trigonal FeRuSi (P3̄m1, no. 164); GGA-PBE; mass density: 8.37 g/cm3; decomposition energy (negative if stable): 49 meV/atom; cohesive energy: 5.79 eV per atom; DOS at E_F: 0.55 per eV per atom
rhombohedral EuAl₂O(BO₃)₂ (R32, no. 155); LDA; inverse absorption coefficient α⁻¹ at 30.4 nm from time-dependent density functional theory: 22.9 nm; inverse absorption coefficient α⁻¹ at 58.4 nm from time-dependent density functional theory: 11.1 nm; reflectance at a wavelength of 30.4 nm from time-dependent density functional theory: 0.82 %; reflectance at a wavelength of 58.4 nm from time-dependent density functional theory: 5.0 %
monoclinic CaTeO₃ (P2₁/c, no. 14); r²SCAN; high-frequency dielectric constant ε_∞ (r2SCAN): 3.43
TlGaSe (P-3m1); r²SCAN; α_sol (flat surface): 53 %; light transmittance τ_v of a layer of thickness 200 nm under daylight illumination: 0.0 %
tetragonal ThBe₂Si₂ (I4/mmm, no. 139); r2SCAN+rVV10; theoretical band gap: 0.0 eV
monoclinic CsTa₂O₅(OH) (Cc, no. 9); r²SCAN; enthalpy of formation: -2.7 eV per atom
orthorhombic Th₂(CN₂)N₂ (Immm, no. 71); HSE06; theoretical minimum vertical gap between the valence and conduction bands: 3.15 eV
rhombohedral CaPbTi₂O₆ (R3, no. 146); at 0 K, r2SCAN+rVV10; max. clamped EO coefficient r_ij: 29.06 pm/V; clamped (n³r)_max: 404.7 pm/V; largest clamped electro-optic figure of merit n³r/ε with ε along the field: 8.35 pm/V